According to r²SCAN, Ba₂MgAl₃Ge₄ (P4̄m2, tetragonal) has a density of states N(E) averaged over approximately E_F ± 0.4 eV of 0.261 states/eV per atom.

At the r²SCAN level, La₄Al₃InO₄ (I4mm, tetragonal) shows a density of states N(E) averaged over approximately E_F ± 0.4 eV of 0.408 states/eV per atom and a mixing energy relative to LaInO and LaAlO in the P4/nmm structure of 1.717 meV atom⁻¹.